{"formula": "Zr₂Nb", "sg": "I4/mmm", "case": "in the unit cell of Ta₂Nb", "xc": "r2SCAN meta-GGA", "in-plane ρλ product [10⁻¹⁶ Ω m²]": 4.501, "(ρλ)_c [10⁻¹⁶ Ω m²]": 7.559}
{"formula": "AuNiTe₂", "sg": "R-3m", "case": "in the unit cell of AgNiTe₂", "xc": "r2SCAN meta-GGA", "in-plane ρλ product [10⁻¹⁶ Ω m²]": 8.525, "(ρλ)_c [10⁻¹⁶ Ω m²]": 11.57}
{"formula": "Pt₂Sn", "sg": "I4/mmm", "xc": "DFT (PBEsol)", "in-plane ρλ product [10⁻¹⁶ Ω m²]": 10.76, "(ρλ)_c [10⁻¹⁶ Ω m²]": 7.702}
{"formula": "ScRuCoP₂", "sg": "I-4m2", "xc": "DFT (PBEsol)", "in-plane ρλ product [10⁻¹⁶ Ω m²]": 16.09, "(ρλ)_c [10⁻¹⁶ Ω m²]": 9.399, "νH": 0.286, "polycrystalline longitudinal sound velocity [km/s]": 7.086, "transverse sound velocity vt of the polycrystalline aggregate [km/s]": 3.881, "Debye temperature ΘD from the average sound velocity [K]": 542.3}